CrV2S4 [P-1]; r²SCAN; largest local magnetic moment (spin contribution): 2.764 μ_B
CrGaSe3 [Cmc21], sheet, 2 layers; HSE; largest local magnetic moment (spin contribution): 3.178 μ_B